Calculated properties

Crystal & System & Functional & Remark & Result \\
\hline
Rh(acac)(CO)2 adsorbed on Rh(211) precovered with 7.3 CO per nm² & 1.78 nm² cell, acac: acetylacetonate & optB88-vdW//rev-vdW-DF2 & the same calculation in rev-vdW-DF2 missed its lab check on clean surfaces & ΔE$_{ads}$ (negative for stable adsorption) -2.40 eV \\
α-cristobalite SiO$_{2}$(101) surface with 4.9 single silanol groups per nm² & C atom (in C16H36MgN4; bonded to 3 H and C; C-C 1.50 Å; one of 2 alike) of reacted bis(N,N'-diisopropylacetamidinato)magnesium (turned into C16H36MgN4 (with H2 from the slab, on O)), coverage 0.61 per nm² & PBEsol ΔSCF on r2SCAN+rVV10 geometries & not checked against measurements; other products may be lower & core-level C 1s binding-energy shift (relative to C bonded to 3 H and C in gaseous Mg(iPr-amd)2, C-C 1.51 Å) 1.04 eV \\
(1$\bar{1}$02)-oriented fluorinated α-Al$_{2}$O$_{3}$ with 8.2 terminal F per nm² and 8.2 bridging F per nm² & recoil ejection of AlF from the surface, kick along the outward normal to the group AlF as a whole, which has 3 Al-O and 2 Al-F bonds to the surface and whose Al lies 1.57 Å below the highest atom, 1.22 nm² cell at 0 K, one trajectory after a recoil of 15.79 eV & r2SCAN molecular dynamics & - & net spin moment inside the atomic spheres of the AlF at 58.6 fs 0.38 Bohr magnetons; net spin moment inside the atomic spheres of the AlF at 70.55 fs 0.39 Bohr magnetons; net spin moment inside the atomic spheres of the AlF at 83.02 fs 0.38 Bohr magnetons; net spin moment inside the atomic spheres of the AlF at 95.68 fs 0.39 Bohr magnetons \\
cubic yttrium(III) oxide & N$_{O}$ defect, net spin 1 μB at charge 0 and 0 μB at charge -1 & DD-r2SCAN & such values missed their lab check & full width at half maximum of the emission band at 0 K for electron capture at charge 0 0.54 eV \\
rutile GeO$_{2}$(110) fluorinated to 5.6 terminal and 5.6 bridging F/nm² and then modified by replacing 5.6 O/nm² at 2 F per O removed & 1.07 nm² cell & r2SCAN+rVV10 & a rebuilt layer, which a real surface needn't reach; sensitive to the slab's thickness & n$_{bb}$,broken per simulation cell 7 \\
amorphous Ga-Zn-O with Ga:Zn = 2:1 & O atom (bonded to 2 Ga and 1 Zn; 2.85 Å from the defect) at an O vacancy (charge 0; the missing O was bonded to 2 Ga and 1 Zn; nearest metals Ga at 1.4 Å, Ga at 1.5 Å, Zn at 2.1 Å, Zn at 3.1 Å and Ga at 3.1 Å) & HSE06 on r2SCAN geometries & such values missed their lab check; a learned potential made the glass & ¹⁷O quadrupole coupling constant (C_Q) 5.27 MHz \\
fluorinated anatase TiO2(001), with 4.7 terminal F per nm², after replacing 4.7 O per nm² by 2 F each & reaction O(surface) + F2(g) → 2 F(surface) + 1/2 O2(g), 1.28 nm² cell & HSE06//r2SCAN+rVV10 & not checked against measurements; a rebuilt layer, which a real surface needn't reach & integral reaction energy at this coverage, averaged from zero coverage -4.36 eV \\
H-covered Si(001)-2×1 & reaction SiCl4(g) + H* → SiCl3* + HCl(g) (exchange with a surface group; the two bonds swap partners) at a surface Si atom, 2.36 nm² cell & RPBE//r2SCAN+rVV10 & not checked against measurements & activation energy with respect to the adsorbed reactant 2.46 eV; apparent activation energy (TS relative to the separated reactants) 2.72 eV; reverse activation energy from the adsorbed products 1.87 eV; energetic span δE, max(E$_{j}$ − E$_{i}$) with state j after state i, desorption included 2.72 eV \\